Task: estimate the GGA-PBE result for ordered W0.5Mo0.5Co3 [P4/mmm, tetragonal].
Answer: density 11.32 g/cm³, nearest-neighbor distance averaged over all atoms 2.540 Å, unit-cell edge length a 3.595 Å, unit cell dimension c 7.190 Å and ⟨dNN⟩ (W site, 12-fold coordination) 2.544 Å

Q: What does PBE+D3(BJ) give for ZrCl3 [P63/mcm, hexagonal] (+1% biaxial strain in the (11-20) plane)?
A: The out-of-plane strain normal to (11-20) is -0.426 %.

Q: What does GGA-PBEsol give for delafossite AgInO2 (-3.6% biaxial strain in the (10-10) plane, other dimensions held)?
A: The lowest ω_opt(Γ) (< 0 if imaginary) is 76.29 cm^-1.

Q: What does SevenNet-l3i5 (machine-learned potential) give for ordered Zr0.25Hf0.75Si2 [Cm, monoclinic]?
A: The compression modulus is 130 GPa.

Task: estimate the GGA-PBEsol result for HgZn3S2Se2 [Amm2] (+2% biaxial strain in the (010) plane).
Answer: mean atomic volume 23 Å3/atom

Q: What does MACE-MPA-0 (machine-learned potential) give for ScN [Fm-3m, cubic] (+2% uniaxial strain along [111], other dimensions held)?
A: The E_strained − E_unstrained is 6.009 meV/atom and the uniaxial tensile stress (negative in compression) is 8.288 GPa.

Task: estimate the MACE-MPA-0+D3(BJ) (machine-learned potential) result for ordered InTe0.5Se0.5 [R3m, rhombohedral].
Answer: lowest ω_opt(Γ) (< 0 if imaginary) 37.04 cm^-1

Q: What does GGA-PBEsol give for CsVBr3 [P63/mmc] (+1.5% biaxial strain in the (0001) plane)?
A: The total magnetic moment per atom is 0.6 Bohr magnetons per atom.

Task: estimate the GGA-PBEsol result for ordered Sn1.5Ge0.5C [I-4m2, tetragonal] (-1% uniaxial strain along [110]).
Answer: avg. transverse strain εT 0.346 %

Q: What does MACE-MPA-0 (machine-learned potential) give for LiAg2Al [P4/mmm, tetragonal] (+1% biaxial strain in the (001) plane)?
A: The E_strained − E_unstrained is 0.638 meV/atom and the mean in-plane stress σ∥ (positive = tensile) is 0.645 GPa.

Task: estimate the GGA-PBE result for CuGaAsCl [Cc, monoclinic] (+1.5% uniaxial strain along [010], other dimensions held).
Answer: nearest-neighbor distance averaged over all atoms 2.354 Å, shortest Cl–neighbor distance in the first coordination shell 2.321 Å and longest Cl–neighbour distance in the first coordination sphere 2.619 Å

Task: estimate the r²SCAN result for ZrNbCu2 [Amm2].
Answer: average DOS within approximately ±0.2 eV of the Fermi level 0.849 states/eV per atom and Fermi velocity averaged over the Fermi surface 2.101 10⁵ m/s

Q: What does DFT-LDA give for Li2LuCl5 [I4/m, tetragonal] (-2.25% uniaxial strain along [110])?
A: The unit cell dimension c is 5.240 Å, the density is 3.608 g/cm³, the nearest-neighbor distance averaged over all atoms is 2.345 Å, the shortest Cl–neighbor distance in the first coordination shell is 2.268 Å, the longest Cl–neighbour distance in the first coordination sphere is 2.620 Å and the avg. transverse strain εT is 0.643 %.

Task: estimate the Stillinger-Weber (force field) result for ordered CdS0.5Se0.5 [R3m, rhombohedral].
Answer: compression modulus 57 GPa

Q: What does PET-OMAD-S (machine-learned potential) give for In3BP2As2 [Pmm2, orthorhombic]?
A: The compression modulus is 69 GPa.

Q: What does MACE-MPA-0+D3(BJ) (machine-learned potential) give for YLuAl2O6 [P-3m1, trigonal] (remark: without LO-TO splitting)?
A: The highest optical phonon frequency at Γ is 839 cm^-1.